When a (11-20)-oriented surface of RbLiHgF6 [P312] (10.8 Å slab) is calculated with PBEsol, the ionization energy is 7.88 eV.
We ran HISS on a (010)-oriented surface of Pb2SnS3 [Pmmn] (6.2 Å slab) and found that its ionization energy is 4.43 eV.
We ran sX-LDA on the (0001) surface of Mg3BN3 [P63/m] (8.9 Å film) and found that its ionization energy is 5.55 eV.
When a (001)-oriented surface of BaTeSe2 [C2/c] (14.4 Å slab) is calculated with MGGAC, the ionization energy is 5.44 eV.
We ran r²SCAN on a two-dimensional structure of 4H-AgI (3 monolayers) and found that its ionization energy is 5.94 eV.
When the (10-10) surface of Cs5CuSb2 [R-3m] (9.2 Å film) is calculated with r²SCAN+rVV10, the ionization energy is 1.66 eV.
We ran HSE06 on a (110)-oriented surface of Pb2Sn2S3Se [P4mm] (8.8 Å slab) and found that its ionization energy is 4.42 eV.
We ran HSE06 on a (110)-oriented surface of NaLiZnSe2 [C2/m] (3.8 Å slab) and found that its ionization energy is 5.82 eV.
We ran HISS on a (100)-oriented surface of IrF4 [Fdd2] (11.7 Å slab) and found that its ionization energy is 7.50 eV.
When a (100)-oriented surface of CdHg2Zn2Te5 [C2] (5.0 Å slab) is calculated with PBEsol, the ionization energy is 5.06 eV.
When a two-dimensional structure of ScSbS3 [P21/m] (1 layer thick) is calculated with HSE06+D3(BJ), the ionization energy is 6.00 eV.
When a (010)-oriented surface of anticotunnite Cs2S (13.2 Å slab) is calculated with r²SCAN, the ionization energy is 2.86 eV.
We ran HISS on a (010) film of YAlO3 (about 11 Å thick (on the ordered crystal's own axes)) and found that its ionization energy is 7.84 eV.
When a (010)-oriented surface of ordered Rb0.4Na0.6Br [C2/m] (4.5 Å slab) is calculated with LDA, the ionization energy is 5.75 eV.
When a (110)-oriented surface of InBN2 [I-42d] (7.9 Å slab) is calculated with PBEsol, the ionization energy is 5.09 eV.
When a (100)-oriented surface of Cd2SnSiP4 [I-4] (5.8 Å slab) is calculated with LDA, the ionization energy is 4.98 eV.
We ran HSE06 on a (100)-oriented surface of CsLiCdTe2 [I-4m2] (4.6 Å slab) and found that its ionization energy is 5.09 eV.
We ran r²SCAN on a (11-20)-oriented surface of TlNiGaF6 [P312] (7.8 Å slab) and found that its ionization energy is 6.94 eV.
We ran HSE03 on the (001) surface of SrAgBi [P4/nmm] (7.5 Å film) and found that its ionization energy is 2.41 eV.
We ran rev-vdW-DF2 on a two-dimensional structure of Ge2BiSb3Te8 [Pm] (1 layer thick) (remark: doubtful) and found that its ionization energy is 5.34 eV.
We ran PBEsol on a neutral Te vacancy (site 2 of 6) in a sheet of InGa2Te3 (36-atom cell) (remark: doubtful) and found that its ionization energy is 5.12 eV.
We ran r²SCAN on the (11-20) surface of PbHfO3 [R-3] (8.5 Å film) and found that its ionization energy is 6.33 eV.
We ran LDA on a two-dimensional structure of YClBr2 [C2/m] (2 monolayers) and found that its ionization energy is 7.79 eV.
When the (100) surface of BaSrMg2Bi4 [I4mm] (4.6 Å film) is calculated with r²SCAN, the ionization energy is 4.09 eV.
We ran r²SCAN+D3(BJ) on a two-dimensional structure of CaOCl [C2/m] (3 monolayers) and found that its ionization energy is 7.68 eV.
When a (001)-oriented surface of Ca3InN3 [Cmcm] (10.0 Å slab) is calculated with HISS, the ionization energy is 4.24 eV.
We ran optB88-vdW on a two-dimensional structure of Mg2SeI2 [R-3m] (2 monolayers) and found that its ionization energy is 6.23 eV.
When a (100)-oriented surface of RbLi2F3 [Immm] (5.8 Å slab) is calculated with HSE06, the ionization energy is 8.20 eV.
When a (0001)-oriented surface of Fr2RbSb [P63/mmc] (18.0 Å slab) is calculated with r²SCAN, the ionization energy is 1.82 eV.
We ran HISS on a (100) film of CaMgSb2 (about 9 Å thick ({100} on the underlying tetragonal axes)) and found that its ionization energy is 3.97 eV.
We ran HISS on a (010)-oriented surface of ZnTiO3 [Cmc21] (6.8 Å slab) and found that its ionization energy is 7.88 eV.
When a (100)-oriented surface of InAlAsSb [Pmn21] (10.8 Å slab) is calculated with SG4, the ionization energy is 4.84 eV.